Calculated properties

the reaction HI* → H* + I* on Mo(110) precovered with 6.2 I per nm², 1.12 nm² cell; r2SCAN+rVV10//rev-vdW-DF2 (remark: the same calculation in rev-vdW-DF2 missed its lab check on clean surfaces' barriers); activation barrier from the adsorbed reactant: 0.13 eV; reverse activation barrier from the separately adsorbed products: 2.46 eV
H-transfer step from adsorbed CCHCHCHCO to the Co(0001) surface, CCHCHCHCO* → CCHCCHCO* + H*; rev-vdW-DF2 (remark: not checked against measurements); reaction energy (each species adsorbed separately): 0.07 eV